We ran ωB97X-D3(BJ) on the entrance-channel complex of the gas-phase HfCl₄ + Si(NH₂)₄ → Hf(NHSi(NH₂)₃)Cl₃ + HCl reaction (singlet; second reactant: a molecular model of an amino group; surface modeled: silicon nitride) and found that its Hf–Cl separation for the bond that undergoes scission in the reaction is 2.43 angstrom, its Hf–Cl Mayer BO (bond cleaved in the reaction) is 0.90, its H–N separation for the bond that undergoes scission in the reaction is 1.01 angstrom, its H–N Mayer BO (bond cleaved in the reaction) is 0.91, its Hf-N internuclear distance for the bond formed in going from reactants to products is 2.36 angstrom and its MBO of the Hf–N bond that forms in the reaction is 0.43.

We ran r2SCAN-D4//ωB97X-D3(BJ) on the gas-phase dissociation C2N2 → NCC + N (parent molecule: cyanogen) (remark: not checked against measurements) and found that its bond cleavage energy at 0 K is 8.45 eV.

We ran r2SCAN+rVV10//rev-vdW-DF2 on the reaction MoCp(CO)2(NO)* + O* → Mo(cyclo[CCHCHCHCH])(CO)2(NO)* + OH* on Mo(321) (remark: this method puts whole depositions too far uphill) and found that its energy change of the surface reaction, each species adsorbed on its own is 0.16 eV.

We ran r2SCAN on N on O's site in a stack of amorphous HfO2 between TiN(001) electrodes (8.6 Å from the electrode's outer plane at interface 1, in the amorphous HfO2, at a site bonded to 3 Hf, 8.6×10¹³ per cm²) (remark: one site in one model) and found that its charge state at the electrode Fermi level is -1 e, its number of electrons donated to the metal gate by the defect, Bader partitioning is -0.43, its q_B(N), the net Bader charge is -1.72 e and its shortest bond length of the N atom, to Hf is 2 angstrom.

When an extra Ru atom in amorphous Al2SiO5 (Fermi level at mid-gap) is calculated with r2SCAN+rVV10 on r2SCAN geometries (remark: not checked against measurements; a learned potential made the glass; a higher charge may be more stable), the energetically favored charge state is 1 e.

When Fe incorporated on the Ga sublattice (FeGa) in monoclinic Al₇GaN₈ (space group Cm) (chemically ordered alloy) is calculated with DD-RSH-CAM (remark: this method missed its lab check), the q_max (stable charge states) is 1 e and the lowest stable charge state is -1 e.

When gaseous Ti(NMe2)(OH) (name: (dimethylamido)(hydroxo)titanium) is calculated with CCSD(T)//ωB97X-D3(BJ) (remark: not checked against measurements; spin-contaminated), the vertical electron affinity EA_v is 0.37 eV, the EA_adiab is 0.48 eV and the negative-ion vertical detachment energy is 0.52 eV.

When an O interstitial defect neighboring an O interstitial defect (Oᵢ–Oᵢ) in β-trisilicon tetranitride (charge -1, spin 1/2, about C1 symmetry, nucleus: O with 2 Si at 1.59 to 1.79 Å, part of the defect, 2.64 Å from the atom with the most spin) is calculated with r2SCAN on HSE06 geometries (remark: in a test radical the isotropic part was over 25% off the all-electron value), the a_iso(¹⁷O) is 0.97 MHz and the ¹⁷O anisotropic hfi parameter (A∥ − a)/2 is 0.28 MHz.

When the Mg_Si defect 3.5 Å beneath the Ni-terminated (100) surface of δ-Ni₂Si (lattice constants ordered b < a < c) is calculated with rev-vdW-DF2 (remark: this method missed its lab check on pure metals; the clean slab may be magnetic), the reaction energy ΔE for host + Mg(s) → Mg-substituted host + Si(s) is 1.38 eV.

When the Mo self-interstitial (Moᵢ) in cubic Mo₃Si (trimolybdenum silicide) (space group Pm3̄n) (after kicking one silicon atom out of its site) is calculated with LAK + defect scattering theory (remark: not checked against measurements; less reliable, as a host atom has left its site), the residual resistivity per atomic percent in the dilute limit is 48.4 μΩ cm per at.%.

We ran r2SCAN with HSE06 band edges on Zn on Nb's site in ferroelectric LiNbO3 (space group R3c) (in the growth that favours it most, with chemical potentials relative to the elements of -2.19 eV for Zn and -7.72 eV for Nb) (remark: the defect may not keep this charge in a larger cell; not checked against measurements) and found that its defect formation energy ΔH_D,q (q = -5, E_F = E_V) is 20.00 eV.

We ran HSE06 ΔSCF on r2SCAN+rVV10 geometries on a surface In atom (bonded to 3 F and 3 O; 1.8 Å below the surface's top heavy atom) of fluorinated bixbyite In₂O₃(111) at a coverage of 10.1 F atoms nm⁻² (remark: its lab check passed, but had no case like this; one of several forms of this termination) and found that its In 3d5/2 BE shift from the substrate signal is 0.07 eV.